Crystal	Case	Functional	Remark	Calculated average energy above E$_{v}$ of the dopant-induced gap band in the majority-spin channel [eV]	Calculated bottom of the majority-spin impurity band in the band gap, measured from the valence band maximum [eV]	Calculated in-gap IB maximum, E$_{max}$ − E$_{v}$ (majority spin) [eV]	Fractional occupation of the majority-spin impurity band in the band gap [%]	N-projected weight of the in-gap impurity band (majority spin) [%]	in-gap IB weight on the NN atoms of N (majority spin, ↑) [%]
4H-SiC (P63mc) at a substitutional N doping level of 3.8×10²⁰/cm³ (0.781% of Si lattice sites)	ordered array of neutral impurities on quasi-cubic (k) sites, 4 nearest-neighbor C, pure host's r2SCAN lattice, local symmetry C$_{1h}$, spin-orbit coupling neglected	r2SCAN	not checked against measurements; another form is close in energy, and other methods may prefer it	0.95	0.83	1.02	100	35	31